Computed values

θ-Al2O3 (space group C2/m), F on O's site next to Mg on Al's site, charge +1, spin 1/2, on the O site with 3 Al at a mean 1.83 Å and the Al site with 6 O at a mean 1.93 Å, about C1 symmetry, nucleus: O with 2 Al at 1.73 Å and 1 Mg at 1.93 Å, 2.82 Å from the atom with the most spin by HSE (remark: HSE06, which gave the structure, may spread the hole too far) -> ¹⁷O isotropic hyperfine coupling constant -4.59 MHz, axial component of the ¹⁷O hyperfine tensor, (A∥ − A_iso)/2 -5.23 MHz, electric quadrupole interaction constant eQV_zz/h of O-17 3.18 MHz, quadrupolar asymmetry parameter ηQ 0.24, atomic spin population (Voronoi partitioning) 0.028 electrons, s-projected spin magnetization within the atom's PAW sphere 0.001 electrons
ferroelectric orthorhombic HfO₂, Mg_Hf-V_O associate, charge -1, spin 1/2, on the O site with 3 Hf at a mean 2.10 Å, about C1 symmetry, nucleus: O with 3 Hf at 2.06 to 2.15 Å and 1 Mg at 2.47 Å, 4.18 Å from the atom with the most spin by HSE (remark: the electron may be partly the host's own) -> ¹⁷O isotropic hyperfine coupling constant -14.9 MHz, axial component of the ¹⁷O hyperfine tensor, (A∥ − A_iso)/2 -1.72 MHz, electric quadrupole interaction constant eQV_zz/h of O-17 -1.22 MHz, quadrupolar asymmetry parameter ηQ 0.66, atomic spin population (Voronoi partitioning) 0.026 electrons, s-projected spin magnetization within the atom's PAW sphere 0.002 electrons